Within rev-vdW-DF2, surface-bound CCC on silicon-terminated tetragonal MoSi$_2$(112) (remark: the surface itself rearranges) is found to have a shortest adsorbate-to-substrate C–Si bond distance of 1.78 angstrom, a shortest adsorbate-to-substrate C–Mo bond distance of 2.33 angstrom and a longest C–C bond in the adsorbed species of 1.36 angstrom.

Within rev-vdW-DF2, CHCHCH adsorbed on Si-terminated CoSi2(111) is found to have a shortest adsorbate-to-substrate C–Si bond distance of 1.87 angstrom, a shortest adsorbate-to-substrate C–Co bond distance of 2.06 angstrom, a longest C–H bond in the adsorbed species of 1.10 angstrom and a longest C–C bond in the adsorbed species of 1.44 angstrom.

CHNH$_2$ on Ni/Si-terminated NiSi(111) was studied in rev-vdW-DF2, where its shortest adsorbate-to-substrate C–Si bond distance equals 1.93 angstrom, its shortest adsorbate-to-substrate N–Si bond distance equals 2.00 angstrom, its C–H bond length in the adsorbate equals 1.10 angstrom, its C–N bond length in the adsorbate equals 1.52 angstrom and its N–H bond length in the adsorbate equals 1.03 angstrom.

CH$_2$CHCH adsorbed on Si-terminated TiSi$_2$(111) (Strukturbericht C54) was studied in rev-vdW-DF2, where its shortest adsorbate-to-substrate C–Si bond distance equals 1.84 angstrom, its shortest adsorbate-to-substrate C–Ti bond distance equals 2.37 angstrom, its longest C–H bond in the adsorbed species equals 1.10 angstrom and its longest C–C bond in the adsorbed species equals 1.47 angstrom.